Simulation summary

[r2SCAN meta-GGA] NaZn13-type LaCu₁₃: R(450 nm) = 58 %, R(550 nm) = 56 %, R(633 nm) = 66 %, R(650 nm) = 69 %
[r2SCAN meta-GGA] Ga2 Mn1 Ni9 in P4/mmm: R(450 nm) = 61 %, R(550 nm) = 65 %, R(633 nm) = 67 %, R(650 nm) = 66 %
[r2SCAN meta-GGA] Hf2ZrPd2 in P4/mbm: R(450 nm) = 51 %, R(550 nm) = 60 %, R(633 nm) = 61 %, R(650 nm) = 61 %
[r2SCAN meta-GGA] Ga3 Ir1 Rh2 Ti3 in P-62m: R(450 nm) = 47 %, R(550 nm) = 53 %, R(633 nm) = 50 %, R(650 nm) = 50 %
[r2SCAN meta-GGA] Nb1 Ru2 Y1 in P4/mmm: R(450 nm) = 52 %, R(550 nm) = 57 %, R(633 nm) = 55 %, R(650 nm) = 55 %
[r2SCAN meta-GGA] Al3 Ge1 Sc2 in R-3m: R(450 nm) = 60 %, R(550 nm) = 63 %, R(633 nm) = 61 %, R(650 nm) = 61 %
[r2SCAN meta-GGA] Al1 In1 Sc1 Y1 in F-43m: R(450 nm) = 57 %, R(550 nm) = 59 %, R(633 nm) = 58 %, R(650 nm) = 59 %
[r2SCAN meta-GGA] Co1 Ge2 Ho1 in Cmcm: R(450 nm) = 41 %, R(550 nm) = 38 %, R(633 nm) = 42 %, R(650 nm) = 44 %
[r2SCAN meta-GGA] Ba2 In6 Sn3 in P-62m: R(450 nm) = 66 %, R(550 nm) = 63 %, R(633 nm) = 61 %, R(650 nm) = 62 %
[r2SCAN meta-GGA] Ba1 Rh2 Sb2 in P4/nmm: R(450 nm) = 35 %, R(550 nm) = 46 %, R(633 nm) = 48 %, R(650 nm) = 48 %
[r2SCAN meta-GGA] Ir1 Rh2 Zn1 in Cm: R(450 nm) = 66 %, R(550 nm) = 69 %, R(633 nm) = 73 %, R(650 nm) = 73 %
[r2SCAN meta-GGA] Sr2Pd15Au2 in R-3m: R(450 nm) = 52 %, R(550 nm) = 57 %, R(633 nm) = 61 %, R(650 nm) = 62 %